Calculated properties

Formula	Symmetry	System	Method	Remark	Calculated widest gap in the density of states around EF [eV]	Calculated energy gap between occupied and unoccupied states [eV]
Ba4SeTe3	Cmmm, no. 65	Sb dopant on a Se site (SbSe), substituted fraction x = 1/4	r²SCAN	doubtful: the k-mesh, or the interpolation on it, may be too coarse	1.327	0.000